Task: estimate the LAK on r²SCAN geometries result for an O atom (bonded to 1 Ga and 2 Zn; 3.93 Å from the defect) at an O vacancy holding one H (charge -1; as H on metal; the missing O was bonded to 1 Ga and 3 Zn; nearest metals Ga at 1.8 Å, Zn at 2.1 Å, Zn at 2.2 Å, Zn at 2.8 Å and Zn at 3.2 Å) in amorphous gallium-zinc oxide (1:2 Ga:Zn) (remark: such values missed their lab check; a learned potential made the glass; metals trap two of the electrons, and in HSE06 such forms are almost never as stable as charge +1).
Answer: ¹⁷O quadrupolar coupling constant C_Q 3.58 MHz

Q: What does r2SCAN meta-GGA give for an O atom (bonded to 3 In and 1 Zn; 3.20 Å from the defect) at an O vacancy holding two H (charge 0; as two H on metals; the missing O was bonded to 2 In and 2 Zn; nearest metals Zn at 2.1 Å, In at 2.3 Å, In at 2.5 Å, In at 3.0 Å and Zn at 3.3 Å) in amorphous indium-zinc oxide (2:1 In:Zn) (remark: such values missed their lab check; a learned potential made the glass; includes a lasting rearrangement of the glass)?
A: The ¹⁷O quadrupolar coupling constant C_Q is 2.76 MHz and the quadrupole asymmetry parameter η is 0.62.

Q: What does HSE06 on r²SCAN geometries give for an O atom (neighbours Ga at 1.80 Å (which has 4 O), Ga at 1.86 Å (5 O), In at 2.33 Å (6 O); 2.6 Å from the defect) at an O vacancy (charge 0; the missing O was bonded to 3 Ga; nearest metals Ga at 1.6 Å, Ga at 2.0 Å, Ga at 2.1 Å, In at 3.3 Å and Ga at 3.4 Å) in amorphous In-Ga oxide (In:Ga = 1:2) (remark: such values missed their lab check; a learned potential made the glass; includes a lasting rearrangement of the glass)?
A: The ¹⁷O quadrupolar coupling constant C_Q is -7.09 MHz and the quadrupole asymmetry parameter η is 0.60.

Task: estimate the LAK on r²SCAN geometries result for an O atom (bonded to 2 In and 1 Zn at 1.98 to 2.11 Å) in amorphous In-Ga-Zn oxide (In:Ga:Zn = 2:3:1) (defect-free, quenched sample 8) (remark: such values missed their lab check; a learned potential made the glass; the sign means little, as η is near 1).
Answer: ¹⁷O quadrupolar coupling constant C_Q 4.78 MHz

Q: What does HSE06 on r²SCAN geometries give for an O atom (bonded to 4 In; 3.97 Å from the defect) at an O vacancy holding one H (charge +1; as H on metal; the missing O was bonded to 2 In and 2 Zn; nearest metals Zn at 1.9 Å, In at 2.0 Å, Zn at 2.3 Å, In at 2.4 Å and Zn at 3.3 Å) in amorphous indium-zinc oxide (1:2 In:Zn) (remark: such values missed their lab check; a learned potential made the glass)?
A: The ¹⁷O quadrupolar coupling constant C_Q is 3.57 MHz.

Q: What does r2SCAN meta-GGA give for an O atom (bonded to 2 Ga and 1 Zn; 2.28 Å from the defect) at an O vacancy with one H 2.0 Å away (charge -1; as H on metal; the missing O was bonded to 3 Ga; the metals nearest to the vacant site are Ga at 1.2 Å, Ga at 1.5 Å, Ga at 2.9 Å, Ga at 3.3 Å and Ga at 3.5 Å) in amorphous gallium-zinc oxide (5:1 Ga:Zn) (remark: such values missed their lab check; a learned potential made the glass; metals trap two of the electrons; includes a lasting rearrangement of the glass; the sign means little, as η is near 1)?
A: The ¹⁷O quadrupolar coupling constant C_Q is -5.96 MHz and the quadrupole asymmetry parameter η is 0.92.

Task: estimate the LAK on r²SCAN geometries result for an O atom (bonded to 1 In and 2 Ga; 3.83 Å from the defect) at interstitial H (charge -1; as a hydroxyl; nearest metals Ga at 2.2 Å, Ga at 2.3 Å, Ga at 2.3 Å, Ga at 2.6 Å and Ga at 2.7 Å) in amorphous In-Ga oxide (In:Ga = 1:5) (remark: such values missed their lab check; a learned potential made the glass; metals trap two of the electrons, and in HSE06 such forms are almost never as stable as charge +1; includes a lasting rearrangement of the glass).
Answer: ¹⁷O quadrupolar coupling constant C_Q 5.31 MHz

Q: What does HSE06 on r²SCAN geometries give for an O atom (bonded to 2 Ga and 1 Zn; 3.38 Å from the defect) at an O vacancy holding one H (charge +1; as H on metal; the missing O was bonded to 2 Ga and 1 Zn; nearest metals Ga at 1.7 Å, Zn at 1.8 Å, Ga at 3.0 Å, Zn at 3.3 Å and Ga at 3.5 Å) in amorphous gallium-zinc oxide (2:1 Ga:Zn) (remark: such values missed their lab check; a learned potential made the glass)?
A: The ¹⁷O quadrupolar coupling constant C_Q is 5.62 MHz.

Task: estimate the r²SCAN with semicore states result for an O atom (bonded to 3 In at 2.02 to 2.10 Å) in amorphous indium-gallium oxide (3:1 In:Ga) (defect-free, quenched sample 6) (remark: such values missed their lab check; a learned potential made the glass).
Answer: ¹⁷O quadrupolar coupling constant C_Q 6.66 MHz

Q: What does LAK on r²SCAN geometries give for an O atom (bonded to 4 Zn; 2.64 Å from the defect) at interstitial H (charge -1; as H on metal; nearest metals Zn at 1.7 Å, Ga at 1.7 Å, Zn at 2.5 Å, Zn at 2.9 Å and Zn at 3.1 Å) in amorphous In-Ga-Zn-O (In:Ga:Zn = 1:3:6) (remark: such values missed their lab check; a learned potential made the glass; usually not the lowest form at this charge)?
A: The ¹⁷O quadrupolar coupling constant C_Q is 1.08 MHz.

Task: estimate the LAK on r²SCAN geometries result for an O atom (bonded to 1 In and 3 Zn; 3.99 Å from the defect) at interstitial H (charge -1; as a hydroxyl; nearest metals Zn at 2.4 Å, Zn at 2.4 Å, Zn at 2.5 Å, Zn at 2.8 Å and In at 2.9 Å) in amorphous In-Ga-Zn-O (In:Ga:Zn = 1:1:2) (remark: such values missed their lab check; a learned potential made the glass; it may ionize in a larger cell; metals trap two of the electrons, and in HSE06 such forms are almost never as stable as charge +1; includes a lasting rearrangement of the glass).
Answer: ¹⁷O quadrupolar coupling constant C_Q 2.91 MHz

Task: estimate the HSE06 on r²SCAN geometries result for an O atom (bonded to 2 In and 1 Zn; 2.76 Å from the defect) at an O vacancy holding two H (charge +2; as one H on metal and a hydroxyl; the missing O was bonded to 1 In, 1 Ga and 1 Zn; nearest metals Ga at 1.7 Å, In at 2.3 Å, Zn at 2.4 Å, In at 3.3 Å and Zn at 3.4 Å) in amorphous In-Ga-Zn oxide (In:Ga:Zn = 2:1:2) (remark: such values missed their lab check; a learned potential made the glass).
Answer: ¹⁷O quadrupolar coupling constant C_Q 5.53 MHz